Fe8Ti3O18 in C2/m | LDA+U, by the generalised Bloch theorem | generalized Bloch theorem (GBT) stabilization energy of a spin spiral with respect to the lowest-energy collinear configuration: 9.7 meV per magnetic atom | pitch length of the magnetic spiral calculated with the generalized Bloch theorem: 12 Å
GdFe₃Si₂ in P6/mmm | LDA, by the generalised Bloch theorem | generalized Bloch theorem (GBT) stabilization energy of a spin spiral with respect to the lowest-energy collinear configuration: 0.0 meV per magnetic atom